| Compound | Space group | System | Method | Result |
|---|---|---|---|---|
| FeRuIrAl | F-43m, No. 216 | 193Ir Mössbauer spectrum | r²SCAN | isomer shift at Ir nuclei with respect to a metallic Ir absorber -0.06 mm/s; ΔE_Q(Ir) 0.00 mm/s |
| Ir₂SnSi₂ | I4/mmm, No. 139 | 193Ir Mössbauer spectrum | r²SCAN | isomer shift at Ir nuclei with respect to a metallic Ir absorber 0.89 mm/s |
| MgIr₂Ge | Fm-3m, No. 225 | 193Ir Mössbauer spectrum | r²SCAN | isomer shift at Ir nuclei with respect to a metallic Ir absorber -1.10 mm/s; ΔE_Q(Ir) 0.00 mm/s |
| HfFe₄Ir | F-43m, No. 216 | 193Ir Mössbauer spectrum | r²SCAN | isomer shift at Ir nuclei with respect to a metallic Ir absorber 0.35 mm/s; ΔE_Q(Ir) 0.00 mm/s |
| Mg₂Ir₂Ge₃ | C2/m, No. 12 | 193Ir Mössbauer spectrum | r²SCAN | isomer shift at Ir nuclei with respect to a metallic Ir absorber 0.13 mm/s |
| BaCa₂Ir | Cmcm, No. 63 | 193Ir Mössbauer spectrum | r2SCAN+rVV10 | isomer shift at Ir nuclei with respect to a metallic Ir absorber 2.23 mm/s |
| Ti₃TaIr₂ | P4/mmm, No. 123 | 193Ir Mössbauer spectrum | r²SCAN | isomer shift at Ir nuclei with respect to a metallic Ir absorber 1.33 mm/s |
| BaIrZn₃ | P4/nmm, No. 129 | 193Ir Mössbauer spectrum | r²SCAN | isomer shift at Ir nuclei with respect to a metallic Ir absorber 0.46 mm/s |
| LaRh₄Ir₂ | I4/mmm, No. 139 | 193Ir Mössbauer spectrum | r²SCAN | isomer shift at Ir nuclei with respect to a metallic Ir absorber 0.93 mm/s |
| ordered Ba₃.₅Ca₀.₅IrO₆ | R32, No. 155 | 193Ir Mössbauer spectrum | r²SCAN | isomer shift at Ir nuclei with respect to a metallic Ir absorber -1.03 mm/s |
| Zr₃RhIrAuZn₃ | P-6, No. 174 | 193Ir Mössbauer spectrum | r²SCAN | isomer shift at Ir nuclei with respect to a metallic Ir absorber 1.82 mm/s |
| IrCu₄Zn₃ | Immm, No. 71 | 193Ir Mössbauer spectrum | r²SCAN | isomer shift at Ir nuclei with respect to a metallic Ir absorber -0.80 mm/s |